DFT results

Within r2SCAN+rVV10, Li₆MgO (space group R3̄m, rhombohedral) is found to have a formation energy of -0.70 eV/atom.